Q: What does r²SCAN molecular dynamics give for a lattice N atom given an initial recoil energy in silicon nitride (β-Si3N4 structure, on a threefold axis, bonded to 3 Si, 182-atom cell at 0 K, kicked along [-0.81 1 -0.19 -0.42], 18° from pointing at a bonded neighbour, on a line that passes 0.6 Å from the Si atom 1.6 Å ahead)?
A: The max. PKA displacement (E_PKA = 11.9 eV) is 0.63 angstrom, the max. PKA displacement (E_PKA = 14.3 eV) is 0.72 angstrom, the max. PKA displacement (E_PKA = 17.2 eV) is 0.83 angstrom, the max. PKA displacement (E_PKA = 20.6 eV) is 0.97 angstrom, the max. PKA displacement (E_PKA = 24.8 eV) is 1.25 angstrom and the max. PKA displacement (E_PKA = 29.7 eV) is 2.62 angstrom.

Task: estimate the r²SCAN molecular dynamics result for a recoiling Si atom in Si (Fd-3m) (bonded to 4 Si, 144-atom cell at 0 K, kicked along [0.29 0 -1], 44° from pointing at a bonded neighbour, on a line that passes 1.4 Å from the Si atom 4.3 Å ahead).
Answer: max. PKA displacement (E_PKA = 22.6 eV) 3.56 angstrom and max. PKA displacement (E_PKA = 24.8 eV) 4.63 angstrom

Task: estimate the r²SCAN molecular dynamics result for a recoiling C atom in SiC (F-43m) (bonded to 4 Si, 184-atom cell at 0 K, kicked along [0.17 -1 0.01], 48° from pointing at a bonded neighbour, on a line that passes 0.7 Å from the C atom 4.3 Å ahead).
Answer: max. PKA displacement (E_PKA = 11.9 eV) 1.37 angstrom, max. PKA displacement (E_PKA = 14.3 eV) 1.94 angstrom, max. PKA displacement (E_PKA = 17.2 eV) 2.29 angstrom, max. PKA displacement (E_PKA = 18.8 eV) 2.45 angstrom and max. PKA displacement (E_PKA = 20.6 eV) 3.80 angstrom

Task: estimate the r²SCAN molecular dynamics result for a recoiling O atom in HfO2 (monoclinic baddeleyite structure, axes a < b < c, β = 99°, bonded to 4 Hf, 192-atom cell at 0 K, kicked about 3° off [010], 48° from pointing at a bonded neighbour, on a line that passes 0.4 Å from the O atom 2.7 Å ahead) (remark: may be off, as a trajectory didn't conserve energy well).
Answer: max. PKA displacement (E_PKA = 24.8 eV) 2.67 angstrom

Task: estimate the r²SCAN molecular dynamics result for a recoiling N atom in AlN (P63mc) (wurtzite structure, bonded to 4 Al, 192-atom cell at 0 K, kicked along [0.11 0.08 -0.19 -1], 10° from pointing at a bonded neighbour, on a line that passes 0.3 Å from the Al atom 1.9 Å ahead).
Answer: max. PKA displacement (E_PKA = 11.9 eV) 0.98 angstrom, max. PKA displacement (E_PKA = 14.3 eV) 1.03 angstrom, max. PKA displacement (E_PKA = 17.2 eV) 1.07 angstrom, max. PKA displacement (E_PKA = 20.6 eV) 1.13 angstrom, max. PKA displacement (E_PKA = 24.8 eV) 1.18 angstrom and max. PKA displacement (E_PKA = 29.7 eV) 1.13 angstrom

Q: What does r²SCAN molecular dynamics give for a recoiling Ge atom in Ge (Fd-3m) (bonded to 4 Ge, 144-atom cell at 0 K, kicked along [-1 -0.32 -0.49], 54° from pointing at a bonded neighbour, on a line that passes 0.6 Å from the Ge atom 4.7 Å ahead)?
A: The max. PKA displacement (E_PKA = 6.91 eV) is 2.29 angstrom, the max. PKA displacement (E_PKA = 8.29 eV) is 2.67 angstrom, the max. PKA displacement (E_PKA = 9.95 eV) is 3.09 angstrom, the max. PKA displacement (E_PKA = 11.9 eV) is 3.50 angstrom, the max. PKA displacement (E_PKA = 13.1 eV) is 3.81 angstrom and the max. PKA displacement (E_PKA = 14.3 eV) is 5.19 angstrom.

Task: estimate the r²SCAN molecular dynamics result for a lattice O atom given an initial recoil energy in silica (α-quartz structure, bonded to 2 Si, 180-atom cell at 0 K, kicked along [-0.78 1 -0.22 -0.16], 89° from pointing at a bonded neighbour, on a line that passes 0.8 Å from the O atom 3.5 Å ahead).
Answer: max. PKA displacement (E_PKA = 11.9 eV) 1.91 angstrom, max. PKA displacement (E_PKA = 13.1 eV) 3.39 angstrom and max. PKA displacement (E_PKA = 14.3 eV) 3.49 angstrom

Q: What does r²SCAN molecular dynamics give for a recoiling Mg atom in MgO (Fm-3m) (bonded to 6 O, 184-atom cell at 0 K, kicked about 3° off [111], 52° from pointing at a bonded neighbour, on a line that passes 0.2 Å from the O atom 3.6 Å ahead)?
A: The max. PKA displacement (E_PKA = 35.7 eV) is 2.55 angstrom, the max. PKA displacement (E_PKA = 42.8 eV) is 2.70 angstrom, the max. PKA displacement (E_PKA = 51.4 eV) is 2.89 angstrom, the max. PKA displacement (E_PKA = 61.6 eV) is 3.11 angstrom, the max. PKA displacement (E_PKA = 67.5 eV) is 3.23 angstrom and the max. PKA displacement (E_PKA = 74 eV) is 3.35 angstrom.

Task: estimate the r²SCAN molecular dynamics result for a lattice Al atom given an initial recoil energy in aluminum oxide (corundum structure, bonded to 6 O, 190-atom cell at 0 K, kicked along [1 -0.81 -0.19 -0.49], 39° from pointing at a bonded neighbour, on a line that passes 0.7 Å from the Al atom 3.1 Å ahead).
Answer: max. PKA displacement (E_PKA = 11.9 eV) 1.58 angstrom, max. PKA displacement (E_PKA = 14.3 eV) 1.71 angstrom, max. PKA displacement (E_PKA = 17.2 eV) 1.83 angstrom, max. PKA displacement (E_PKA = 20.6 eV) 1.96 angstrom, max. PKA displacement (E_PKA = 24.8 eV) 2.09 angstrom and max. PKA displacement (E_PKA = 29.7 eV) 2.21 angstrom

Q: What does r²SCAN molecular dynamics give for a lattice As atom given an initial recoil energy in gallium arsenide (No. 216) (bonded to 4 Ga, 144-atom cell at 0 K, kicked about 3° off [110], 33° from pointing at a bonded neighbour, on a line that passes 0.2 Å from the As atom 4.0 Å ahead)?
A: The max. PKA displacement (E_PKA = 20.6 eV) is 4.89 angstrom, the max. PKA displacement (E_PKA = 24.8 eV) is 5.38 angstrom, the max. PKA displacement (E_PKA = 27.1 eV) is 5.46 angstrom and the max. PKA displacement (E_PKA = 29.7 eV) is 5.81 angstrom.

Q: What does r²SCAN molecular dynamics give for a lattice Ge atom given an initial recoil energy in SiGe (No. 216) (bonded to 4 Si, 144-atom cell at 0 K, kicked along [0.32 -0.48 1], 26° from pointing at a bonded neighbour, on a line that passes 1.1 Å from the Si atom 2.2 Å ahead)?
A: The max. PKA displacement (E_PKA = 6.91 eV) is 1.34 angstrom, the max. PKA displacement (E_PKA = 8.29 eV) is 1.61 angstrom, the max. PKA displacement (E_PKA = 9.95 eV) is 2.02 angstrom, the max. PKA displacement (E_PKA = 11.9 eV) is 2.56 angstrom, the max. PKA displacement (E_PKA = 14.3 eV) is 3.13 angstrom and the max. PKA displacement (E_PKA = 15.7 eV) is 3.34 angstrom.

Q: What does r²SCAN molecular dynamics give for a lattice C atom given an initial recoil energy in carbon (No. 227) (bonded to 4 C, 184-atom cell at 0 K, kicked along [0.69 1 -0.38], 54° from pointing at a bonded neighbour, on a line that passes 0.8 Å from the C atom 4.3 Å ahead)?
A: The max. PKA displacement (E_PKA = 11.9 eV) is 0.98 angstrom, the max. PKA displacement (E_PKA = 17.2 eV) is 1.29 angstrom, the max. PKA displacement (E_PKA = 20.6 eV) is 1.50 angstrom, the max. PKA displacement (E_PKA = 24.8 eV) is 1.77 angstrom, the max. PKA displacement (E_PKA = 29.7 eV) is 2.16 angstrom and the max. PKA displacement (E_PKA = 35.7 eV) is 2.85 angstrom.